ordered Sn0.25Si0.75 [P3m1, #156], under uniaxial strain of +0.8% in the [11-20] direction by PET-OMAD-S (machine-learned potential) -> volume 23.3 Å³/atom
Cu3Sn [P6_3/mmc, #194], under 3 GPa pressure by DFT-LDA (remark: doubtful: it includes the strain energy of another functional's geometry) -> enthalpy relative to the Pmmn structure -3.280 meV/atom
hcp rhodium [P6_3/mmc, #194] by MACE-MPA-0 (machine-learned potential) (remark: without LO-TO splitting) -> highest zone-center phonon frequency 222 cm-1
HfTiCSi [Pmn21] by PET-OMAD-S (machine-learned potential) -> volume 13.1 Å³/atom
Ge2As2Te5 [P3m1, #156], P3m1 atomic arrangement with 29% mixed pairs by rev-vdW-DF2 -> density 6.195 g/cm³, mean distance to the nearest neighbour 2.871 Å, lattice constant a 4.144 Å, lattice constant c 33.64 Å; vs experimental value: Ge2As2Te5 (trigonal, P-3m1): density = 6.3 g/cm³ (X-ray density)
tausonite (strontium titanate), under 16 GPa pressure by DFT (r2SCAN) -> lowest optical phonon at the zone centre (negative if imaginary) 163.0 cm⁻¹
Li2CdSiTe4 [I-4, #82] by DFT (PBE) -> elastic constant C33 35.49 GPa, elastic constant C44 15.60 GPa
TiMoN2 [P3m1, #156] by DFT (PBE) -> net magnetic moment 0.05 μB/atom
ordered MgS0.25Se0.5Te0.25 [Pm, #6] by PET-OMat-S (machine-learned potential) (remark: without LO-TO splitting) -> highest zone-center phonon frequency 312 cm-1
HgZnSSe [R3m], -1.2% uniaxial strain along [0001] by DFT-LDA (remark: without LO-TO splitting) -> highest zone-center phonon frequency 310 cm-1
AuSn8Sb [C222, #21], under 2 GPa pressure by DFT (PBE) (remark: doubtful) -> density of states within about 0.2 eV of the Fermi level 0.538 states/eV per atom
Ag3Zn3Sn2 [Pm], -0.5% biaxial strain in the (010) plane by DFT (r2SCAN) -> density of states within about 0.2 eV of the Fermi level 0.285 states/eV per atom
AlPN2 [P3m1, #156] by rev-vdW-DF2 -> density of states within about 0.4 eV of the Fermi level 0.247 states/eV per atom
Mn3BN3 [P4/mmm, #123] by DFT (PBEsol) -> density of states within about 0.2 eV of the Fermi level 0.639 states/eV per atom, spin polarisation near the Fermi level -11.15 %, largest spin moment on one atom 2.788 μB
YScBN3 [Imm2, #44] by DFT (PBEsol) -> mean electron effective mass 0.44 m_e
YCu4Al8 [I4/mmm] by optB88-vdW -> density of states within about 0.4 eV of the Fermi level 0.271 states/eV per atom
SrGaSnH [P3m1] by DFT (PBE) -> formation energy -0.45 eV/atom
TaNbV4 [F-43m], on the lattice of TaNbCr4 by DFT-LDA -> density of states within about 0.2 eV of the Fermi level 1.311 states/eV per atom
ScBi2FeO6 [R3, #146] by SevenNet-l3i5 (machine-learned potential) -> shear modulus (Hill average) 45.70 GPa, Young's modulus (Hill average) 119.5 GPa, elastic constant C11 200.8 GPa, elastic constant C12 109.1 GPa, elastic constant C13 56.31 GPa, elastic constant C33 131.3 GPa
CuAu-ordered In0.5Ga0.5Sb by LAK -> volume 34.1 Å³/atom
ordered Hf0.25Ti0.75O2 [Pm, #6], +1% biaxial strain parallel to (001) by DFT (PBEsol) -> volume 17.5 Å³/atom
Fe2Pt3Ni3 [Cmmm, #65] by revTPSS -> net magnetic moment 1.24 μB/atom
PdPtGeSi [Pm, #6] by DFT (PBE) -> density of states at the Fermi level 0.297 states/eV per atom
WMoSeTe3 [P3m1] by rev-vdW-DF2 -> calculated band gap 0.62 eV